rev-vdW-DF2 predicts that the F-transfer step from adsorbed PFO to the Rh(100) surface, PFO* → PO* + F* has a d(P–F) at the transition state for the bond being cleaved of 2.24 Å, a magnitude of the TS imaginary frequency with the slab atoms held fixed of 153 cm^-1, a total net Bader charge of the adsorbed species in the TS geometry of -0.38 e and a ZPE difference between transition state and initial state of -0.04 eV.